Computed values

fluorinated (-111) facet of m-HfO<sub>2</sub> carrying 18.3 F per square nanometre, reaction Hf* + 4 F* + H(Me2amd)(g) → Hf vacancy + HfF3(Me2amd)(g) + HF(g) (Me2amd = N,N'-dimethylacetamidinate) at a top Hf atom (originally bonded to already come out onto the surface, 6.3 Å from its site, and has 6 F), in a rebuilt form of the surface, 1.31 nm² cell by rev-vdW-DF2//r2SCAN+rVV10 (remark: r2SCAN+rVV10 missed its lab check on which materials etch; the surface has many rebuilt forms, and lower ones may exist; the surface is metastable, as it has a lower form) => overall reaction energy per atom removed 2.49 eV
bulk AlF3 (R-3c), etch reaction AlF3(s) + CO(g) → AlF3(CO)(g) by RPBE//r2SCAN+rVV10 (remark: only r2SCAN+rVV10 has a lab check's verdict) => overall reaction energy per atom removed 1.30 eV
fluorinated (-111) facet of m-HfO<sub>2</sub> carrying 18.3 F per square nanometre, reaction Hf* + 4 F* + 4 Hhfac(g) → Hf vacancy + Hf(hfac)4(g) + 4 HF(g) at a top Hf atom (originally bonded to already come out onto the surface, 6.3 Å from its site, and has 6 F), in a rebuilt form of the surface, 1.31 nm² cell by r2SCAN+rVV10 (remark: this method missed its lab check on which materials etch; the surface has many rebuilt forms, and lower ones may exist; the surface is metastable, as it has a lower form) => overall reaction energy per atom removed 2.13 eV
GaF3(01-12) at its fivefold site, reaction Ga* + 3 F* + 2 CH3OH(g) → Ga vacancy + GaF(OCH3)2(g) + 2 HF(g) at a top Ga atom (originally bonded to 5 F), 2.01 nm² cell by ωB97M-V//r2SCAN+rVV10 (remark: r2SCAN+rVV10 missed its lab check on which materials etch) => overall reaction energy per atom removed 5.02 eV
bulk solid ZrF<sub>4</sub> (C2/c), etch reaction ZrF4(s) + 4 NH3(g) → Zr(NH2)4(g) + 4 HF(g) by r2SCAN+rVV10 => overall reaction energy per atom removed 7.89 eV
bulk InF3 (R-3c), etch reaction InF3(s) + 2 Hacac(g) → InF(acac)2(g) + 2 HF(g) by ωB97M-V//r2SCAN+rVV10 (remark: only r2SCAN+rVV10 has a lab check's verdict) => overall reaction energy per atom removed 2.08 eV
fluorinated wurtzite ZnO(10-10), with 11.9 F per nm², reaction Zn* + 2 F* + iPrOH(g) → Zn vacancy + ZnF(OiPr)(g) + HF(g) at a top Zn atom (originally bonded to 4 F and 1 O), 1.34 nm² cell by RPBE//r2SCAN+rVV10 (remark: r2SCAN+rVV10 missed its lab check on which materials etch; the surface is metastable, as it has a lower form) => overall reaction energy per atom removed 1.77 eV
bare (100) facet of MgO, reaction Mg* + 2 H(Me2amd)(g) → Mg vacancy holding 2 H + Mg(Me2amd)2(g) (Me2amd = N,N'-dimethylacetamidinate) at a top Mg atom (originally bonded to 5 O), 1.41 nm² cell by HSE06-D3(BJ)//r2SCAN+rVV10 (remark: r2SCAN+rVV10 missed its lab check on which materials etch) => overall reaction energy per atom removed 1.88 eV